Simulation summary

| Compound | Symmetry | Case | experiment | Theory | Remark | Work function [eV] |
|---|---|---|---|---|---|---|
| NpSe | Fm-3m | (110) surface, 8.0 Å film | - | LDA+SOC | - | 3.19 |
| LaPt3Al2 | Cmcm | (110) surface, 12.7 Å film | - | r2SCAN | - | 3.71 |
| (10-10)-oriented Al3AgLa3Ge2 surface | P-62m | 6.3 Å slab | - | PBEsol | - | 2.65 |
| (001)-oriented IrCa4 surface | I41/amd | 8.1 Å slab | - | PBEsol | - | 2.77 |
| (100)-oriented AlZn2Mg2 surface | P4/mbm | 9.9 Å slab | - | r2SCAN | - | 3.57 |
| (110)-oriented CuPdZrMg surface | F-43m | 13.6 Å slab | - | optB88-vdW | - | 3.95 |
| CaLa2Te3 | - | (10-10) film, about 12 Å thick ({211} on the underlying cubic axes), with Lu for the outermost La | - | PBEsol | - | 3.79 |
| TaNb5Ru6 | Immm | (001) surface, 12.6 Å film | - | HSE06 | - | 4.45 |
| (0001)-oriented hexagonal close-packed Sn surface | - | 16.0 Å slab | Sn (I41/amd): work function = 4.37 eV | r2SCAN | doubtful | 4.32 |
| (010)-oriented Zn5Pt6Zr surface | Cmmm | 18.0 Å slab | - | HISS | - | 4.59 |
| (100)-oriented W8Nb surface | I4/mmm | 4.8 Å slab | - | r2SCAN | - | 4.03 |
| Pd2TiZr | - | (110)-cut slab, ≈13-Å-thick layer with the outermost Pd substituted by Ni, indices in the ordered crystal's lattice basis | - | r2SCAN | - | 3.66 |
| (10-11)-oriented Ni7Mo6 surface | R-3m | 8.0 Å slab | - | HSE06 | - | 4.40 |
| La3Ga2Ge4 | - | (001) film, about 8 Å thick (on the ordered crystal's own axes) | - | optB88-vdW | - | 4.04 |
| Ti3RhPt2 | - | (110) film, about 8 Å thick ({110} on the underlying tetragonal axes), with Pd for the outermost Pt | - | r2SCAN | doubtful | 4.22 |
| Ru2CuAl3 | Pmma | (001) surface, 12.6 Å film | - | MS1 | - | 4.78 |